First-principles data

Within r2SCAN+rVV10, a freestanding Hf₀.₅Zr₀.₅O₂ membrane with (011) faces and 3 cation layers, derived from the centrosymmetric Pbcn polymorph (indexed on a 4.9 × 5.7 × 5.2 Å cell, Hf and Zr in alternate planes, bare) (remark: not checked against measurements; it may have no barrier to the lower form; only metastable) is found to have a surface stress component parallel to the 4.95 Å lattice vector (positive = tensile) of 0.19 N/m, an in-plane surface stress normal to the 4.95 Å lattice vector (positive = tensile) of -0.07 N/m and an absolute off-diagonal component of the surface stress tensor, with one axis along the 4.95 Å cell edge of 0.22 N/m.